{"formula": "HfH2 (101)/Ba2ZrO4 (001) interface", "xc": "r²SCAN+rVV10 with HSE06 band edges", "remark": "this method failed a lab check: a barrier's change between two metals on one substrate", "n-type barrier height [eV]": 0.24, "p-type barrier height [eV]": 4.37}
{"formula": "crystalline W/a-HfO2 stack, with 7 interfacial O atoms per nm²", "xc": "r²SCAN with HSE06 band edges", "remark": "a learned potential made the glass; doubtful", "p-type barrier height [eV]": 3.869}
{"formula": "β-Al1.25In0.25Ga0.5O3–β-Ga2O3 heterointerface (substrate: β-Ga2O3(010))", "xc": "a dielectric-dependent hybrid+SOC", "conduction band discontinuity ΔEc (positive if higher in β-Ga2O3) [eV]": -0.751, "computed Eg(β-Al1.25In0.25Ga0.5O3) [eV]": 5.919, "computed Eg(β-Ga2O3) [eV]": 5.041}
{"formula": "film of NbIr3 on ZnS (110)", "xc": "r²SCAN with HSE06 band edges", "remark": "this method failed its lab check", "n-type barrier height [eV]": 1.43, "p-type barrier height [eV]": 1.93}
{"formula": "Rh (111)/single-layer HfS2 contact", "xc": "r²SCAN+rVV10", "remark": "the sheet didn't stay whole", "unrelaxed W_sep [J m⁻²]": 2.236, "interlayer spacing at the contact [Å]": 2.027, "contact work function [eV]": 5.239, "VL shift on addition of the two-dimensional layer [eV]": 0.051}
{"formula": "a-Ca0.6Ga0.4O1.2/single-layer MoS2 interface", "xc": "r²SCAN with hybrid band edges", "remark": "a learned potential made the glass; this method failed its lab check", "conduction band discontinuity ΔEc (positive if higher in Ca0.6Ga0.4O1.2) [eV]": 2.631, "valence band discontinuity ΔEv (positive if higher in MoS2) [eV]": 0.701}
{"formula": "Si2N2O (010)/Nb (100)", "xc": "r²SCAN+rVV10", "remark": "an idealized interface; this method failed its lab check", "clamped-ion inverse interface capacitance [m²/F]": -1.4, "additional equivalent oxide thickness (EOT) with clamped ions [Å]": -0.5}
{"formula": "amorphous Y2Zr2O7 on monolayer WSe2", "xc": "dielectric-dependent PBE0", "remark": "a learned potential made the glass; this method failed its lab check", "computed gate dielectric bandgap [eV]": 5.727}
{"formula": "TiO2 (100) [P42/mnm]/Zn2V2O7 (111) interface", "xc": "r²SCAN+rVV10 with HSE06 band edges", "valence band discontinuity ΔEv (positive if higher in TiO2) [eV]": 0.37, "conduction band discontinuity ΔEc (positive if higher in TiO2) [eV]": 0.29}
{"formula": "Nb (100)/single-layer InSe contact", "xc": "r²SCAN+rVV10", "remark": "the sheet didn't stay whole", "unrelaxed W_sep [J m⁻²]": 4.712, "interlayer spacing at the contact [Å]": 1.643, "contact work function [eV]": 3.620, "VL shift on addition of the two-dimensional layer [eV]": 1.492}
{"formula": "film of Zr5Si3 on Si (110), with interfacial P", "xc": "DFT-r2SCAN", "specific interfacial energy [J m⁻²]": 0.51}
{"formula": "R-3m YOF(0001) on P6322 BaAl2O4(0001)", "xc": "r²SCAN+rVV10", "separation work [J m⁻²]": 1.16, "shortest distance across the interface [Å]": 1.77, "interface dipole [eV]": -0.16}
{"formula": "bilayer ZrSe3", "xc": "r²SCAN+rVV10", "remark": "this method failed a lab check: work of separation", "interfacial work of separation [J m⁻²]": 0.325}
{"formula": "La0.5Bi0.5Sc0.5In0.5O3/Ba0.5Ca0.5Hf0.5Sn0.5O3 on Ba0.5Ca0.5Hf0.5Sn0.5O3(001)", "xc": "a dielectric-dependent hybrid+SOC", "remark": "this method failed a lab check: barrier for electrons", "conduction band discontinuity ΔEc (positive if higher in Ba0.5Ca0.5Hf0.5Sn0.5O3) [eV]": 1.067}
{"formula": "HfW2 (100)/Cd2GeAs4 (001)", "xc": "r²SCAN+rVV10", "shortest distance across the interface [Å]": 2.53, "interface dipole [eV]": -0.34}
{"formula": "a-Ge0.6B0.4O1.8/GaN interface", "xc": "r²SCAN with hybrid band edges", "remark": "a learned potential made the glass; this method failed a lab check: barrier for electrons", "conduction band discontinuity ΔEc (positive if higher in Ge0.6B0.4O1.8) [eV]": 1.71}
{"formula": "F-43m CuCl(110) on F-43m SiGe(110), fit 2", "xc": "r²SCAN+rVV10", "separation work [J m⁻²]": 1.23, "minimum film–substrate interatomic distance [Å]": 2.13, "interface dipole [eV]": -0.02}
{"formula": "film of ErPt2 on AlGaAs2 (110)", "xc": "r²SCAN with HSE06 band edges", "remark": "this method failed its lab check; 4f levels left out", "n-type barrier height [eV]": 0.85, "p-type barrier height [eV]": 0.88}
{"formula": "AlF3 (11-20)/GaSb (110)", "xc": "r²SCAN+rVV10", "separation work [J m⁻²]": 0.48, "shortest distance across the interface [Å]": 1.99, "interface dipole [eV]": 1.82}
{"formula": "film of PtSi on Si (111), with interfacial P", "xc": "DFT-r2SCAN", "specific interfacial energy [J m⁻²]": 0.68}
{"formula": "Ag (111)/V-terminated V2AlC (0001)", "xc": "r²SCAN+rVV10", "ideal work of separation (W_sep) [J m⁻²]": 3.17, "min(W_sep, 2γ_metal) [J m⁻²]": 2.48, "θc [deg]": 0, "metal–substrate distance [Å]": 2.41}
{"formula": "film of Zr3Ir on Si (001)", "xc": "r²SCAN with HSE06 band edges", "remark": "this method failed its lab check", "n-type barrier height [eV]": 0.30, "p-type barrier height [eV]": 0.82}
{"formula": "ZnV2O6 (10-1)/CaTiSiO5 (100) interface", "xc": "r²SCAN+rVV10 with HSE06 band edges", "valence band discontinuity ΔEv (positive if higher in ZnV2O6) [eV]": 0.13, "conduction band discontinuity ΔEc (positive if higher in ZnV2O6) [eV]": -1.03}
{"formula": "Cu(111) on Li2CO3(001) (zabuyelite structure)", "xc": "r²SCAN+rVV10", "remark": "this method failed a lab check: a work of adhesion's change between two substrates", "ideal work of separation (W_sep) [J m⁻²]": 0.41, "min(W_sep, 2γ_metal) [J m⁻²]": 0.41, "θc [deg]": 141}